RPBE on r²SCAN geometries gives one impact of a neutral 4 eV Xe atom on bare Pt(111) (incident at 45° from the normal, on a line that passes 1.59 Å from Pt at the top and 1.69 Å from Pt at the top, slab at 0 K, at the moment of the greatest force on the projectile) (remark: not checked against measurements; one trajectory, not a mean) a potential energy relative to the slab at rest and the projectile at infinity of 2.30 eV.

RPBE on r²SCAN geometries predicts that one impact of a neutral 35 eV Ar atom on Br-Si(100)(2×1) with one Si-Br bond on each dimer atom (incident along the normal, aimed at a point 0.1 Å from the highest Si atom, on a line that passes 0.77 Å from Br 2.1 Å above the top and 0.10 Å from Si at the top, slab at 0 K, at the moment of the greatest force on the projectile) (remark: not checked against measurements; one trajectory, not a mean) has a potential energy relative to the slab at rest and the projectile at infinity of 19.45 eV.